Mg2Zn3SSe4 (R3m) was studied in r²SCAN, where its formation energy equals -1.10 eV/atom.